bare Cu(111), intact adsorbed AlBr3, coverage 1.14 per nm² / r2SCAN on r2SCAN+rVV10 geometries / work function of the adsorbate-covered surface 5.20 eV
Mo(110)-(2×1)-O (θ = 1/2, 3-fold hollow sites), intact adsorbed MgCp2, surface coverage 0.89 nm⁻² / r2SCAN on r2SCAN+rVV10 geometries (remark: partly dissociated, with a bond stretched by over 18%) / work function of the adsorbate-covered surface 4.41 eV
Ru(0001) (clean surface), intact adsorbed CF3, surface coverage 0.99 nm⁻² / r2SCAN on r2SCAN+rVV10 geometries / work function of the adsorbate-covered surface 5.27 eV
Rh(111) (clean surface), reacted GeH4 (split into GeH (on Rh) and 3 × H (on Rh)), surface coverage 1.01 nm⁻² / r2SCAN on r2SCAN+rVV10 geometries (remark: other products may be lower) / work function of the adsorbate-covered surface 4.89 eV
bare RuAl(110), intact adsorbed HI, coverage 1.00 per nm² / r2SCAN on r2SCAN+rVV10 geometries (remark: at best metastable, as a reacted form is lower) / work function of the adsorbate-covered surface 4.19 eV
Ir(111)-(2×2) with 0.25 ML of O in fcc sites, intact adsorbed MeOH, surface coverage 0.98 nm⁻² / r2SCAN on r2SCAN+rVV10 geometries / work function of the adsorbate-covered surface 4.86 eV
pristine NiAl (110) facet, reacted WF6 (split into F5W (on Al and Ni) and F (on Al)), surface coverage 1.08 nm⁻² / r2SCAN on r2SCAN+rVV10 geometries (remark: other products may be lower) / work function of the adsorbate-covered surface 5.22 eV
clean (010) face of orthorhombic NiSi (Pnma, shortest axis b), intact adsorbed EtSH, surface coverage 0.89 nm⁻² / r2SCAN on r2SCAN+rVV10 geometries (remark: the thin slab distorts; the surface is metastable, as it has a lower form; at best metastable, as a reacted form is lower) / work function of the adsorbate-covered surface 3.88 eV
TiN(111) with a mixed O/OH termination (O:OH = 2:1) filling all sites of the next N layer, intact adsorbed O2, surface coverage 1.08 nm⁻² / r2SCAN on r2SCAN+rVV10 geometries (remark: an idealized termination; at best metastable, as a reacted form is lower; a bond of the surface opens) / work function of the adsorbate-covered surface 4.68 eV
bare C54-TiSi2(001), intact adsorbed NH3, coverage 0.64 per nm² / r2SCAN on r2SCAN+rVV10 geometries (remark: the thin slab distorts; the surface is metastable, as it has a lower form) / work function of the adsorbate-covered surface 3.27 eV